formula	symmetry	system	theory	remark	highest-frequency Γ mode without LO–TO splitting [cm⁻¹]
Zn2SSe	P-4m2	-0.5% uniaxial strain along [100]	Stillinger-Weber (force field)	without LO-TO splitting	442
Cu₂InAlO₄	P-3m1	-	MACE-MPA-0 (machine-learned potential)	without LO-TO splitting	711
Hf2Au	I4/mmm	-	PET-OMat-S (machine-learned potential)	without LO-TO splitting	163
HfZrMoN₃	P3m1	-	MACE-MPA-0 (machine-learned potential)	without LO-TO splitting	572
ordered In₀.₅Ga₀.₅N	P3m1	-	PBEsol	without LO-TO splitting	646
ordered Zr₀.₈Ti₀.₂N	R-3m	-	PET-OMat-S (machine-learned potential)	without LO-TO splitting	523
EuCu	Pm-3m	-	PET-OMat-S (machine-learned potential)	without LO-TO splitting	114
TiSi	Cmmm	+1.5% uniaxial strain along [001]	PBE	without LO-TO splitting	343